At the r2SCAN meta-GGA level, K2PbO2 (P-1) shows a n(O 2p) per atom summed over filled states of 5.1 and an occupied O 2p band centre relative to the VBM of -1.43 eV.
At the r2SCAN meta-GGA level, Sc3FeSi3 (Pnma) shows a n(Sc 3d) per atom summed over filled states of 2.0, a mean energy of the filled scandium 3d states measured from the Fermi level of -2.00 eV, a n(Fe 3d) per atom summed over filled states of 6.8, a mean energy of the filled iron 3d states measured from the Fermi level of -2.42 eV, a n(Si 3p) per atom summed over filled states of 3.2 and a mean energy of the filled silicon 3p states measured from the Fermi level of -3.21 eV.
According to r2SCAN+rVV10, IrTe2Cl (R3m) has a n(Cl 3p) per atom summed over filled states of 5.4 and an occupied Cl 3p band centre relative to the VBM of -3.47 eV.
At the r2SCAN meta-GGA level, Ti3Sn (I4/mmm) shows a n(Ti 3d) per atom summed over filled states of 2.9, a mean energy of the filled titanium 3d states measured from the Fermi level of -1.37 eV, a n(Sn 5s) per atom summed over filled states of 1.4, a mean energy of the filled tin 5s states measured from the Fermi level of -8.41 eV, a n(Sn 5p) per atom summed over filled states of 3.3 and a mean energy of the filled tin 5p states measured from the Fermi level of -3.24 eV.
At the r2SCAN meta-GGA level, Ca2Pd2As (Immm) shows a n(Pd 4d) per atom summed over filled states of 9.5, a mean energy of the filled palladium 4d states measured from the Fermi level of -3.13 eV, a n(As 4s) per atom summed over filled states of 1.8, a mean energy of the filled arsenic 4s states measured from the Fermi level of -11.22 eV, a n(As 4p) per atom summed over filled states of 4.3 and a mean energy of the filled arsenic 4p states measured from the Fermi level of -3.27 eV.
According to r2SCAN+rVV10, Cs2CaCdBi2 (P-4m2) has a n(Bi 6p) per atom summed over filled states of 4.7 and an occupied Bi 6p band centre relative to the VBM of -0.98 eV.
At the r2SCAN meta-GGA level, La4Fe3Al16 (P4/mmm) shows a n(La 5d) per atom summed over filled states of 2.8, a mean energy of the filled lanthanum 5d states measured from the Fermi level of -2.37 eV, a n(La 4f) per atom summed over filled states of 0.1, a mean energy of the filled lanthanum 4f states measured from the Fermi level of -1.51 eV, a n(Fe 3d) per atom summed over filled states of 6.9 and a mean energy of the filled iron 3d states measured from the Fermi level of -2.23 eV.
At the r2SCAN meta-GGA level, Mg2AuGa2 (C2/m) shows a n(Au 5d) per atom summed over filled states of 9.7, a mean energy of the filled gold 5d states measured from the Fermi level of -5.46 eV, a n(Ga 4s) per atom summed over filled states of 1.3, a mean energy of the filled gallium 4s states measured from the Fermi level of -6.61 eV, a n(Ga 4p) per atom summed over filled states of 2.8 and a mean energy of the filled gallium 4p states measured from the Fermi level of -3.37 eV.
According to r2SCAN meta-GGA, MgVB3 (Cmcm) has a n(V 3d) per atom summed over filled states of 3.9, a mean energy of the filled vanadium 3d states measured from the Fermi level of -3.08 eV, a n(B 2p) per atom summed over filled states of 2.8 and a mean energy of the filled boron 2p states measured from the Fermi level of -5.27 eV.
At the r2SCAN meta-GGA level, DyRhIn (P-62m) shows a n(In 5p) per atom summed over filled states of 2.1 and a mean energy of the filled indium 5p states measured from the Fermi level of -2.64 eV.
At the r2SCAN meta-GGA level, Ca4RhPt (C2/c) shows a n(Rh 4d) per atom summed over filled states of 9.0, a mean energy of the filled rhodium 4d states measured from the Fermi level of -1.81 eV, a n(Pt 5d) per atom summed over filled states of 9.6 and a mean energy of the filled platinum 5d states measured from the Fermi level of -2.96 eV.
According to r2SCAN meta-GGA, LaCuAgSi2 (I-4m2) has a n(La 5d) per atom summed over filled states of 2.3, a mean energy of the filled lanthanum 5d states measured from the Fermi level of -2.74 eV, a n(La 4f) per atom summed over filled states of 0.2, a mean energy of the filled lanthanum 4f states measured from the Fermi level of -1.97 eV, a n(Cu 3d) per atom summed over filled states of 9.7 and a mean energy of the filled copper 3d states measured from the Fermi level of -3.27 eV.
According to r2SCAN+rVV10, HfP2O6F2 (P-3m1) has a n(Hf 5d) per atom summed over filled states of 1.7, an occupied Hf 5d band centre relative to the VBM of -4.13 eV, a n(P 3p) per atom summed over filled states of 1.0, an occupied P 3p band centre relative to the VBM of -5.37 eV, a n(O 2p) per atom summed over filled states of 5.0 and an occupied O 2p band centre relative to the VBM of -2.81 eV.
According to r2SCAN+rVV10, Fr3Rb2(O2)4 (C2/m) has a n(Rb 4p) per atom summed over filled states of 6.0, a mean energy of the filled rubidium 4p states measured from the Fermi level of -11.04 eV, a n(O 2p) per atom summed over filled states of 4.4 and a mean energy of the filled oxygen 2p states measured from the Fermi level of -4.12 eV.
At the r2SCAN meta-GGA level, Na2TlSbF6 (R3) shows a n(Sb 5p) per atom summed over filled states of 1.2, an occupied Sb 5p band centre relative to the VBM of -4.01 eV, a n(F 2p) per atom summed over filled states of 5.7 and an occupied F 2p band centre relative to the VBM of -3.14 eV.
At the r2SCAN+rVV10 level, K4Sr2TiAs4 (Cc) shows a n(As 4p) per atom summed over filled states of 4.6 and an occupied As 4p band centre relative to the VBM of -0.98 eV.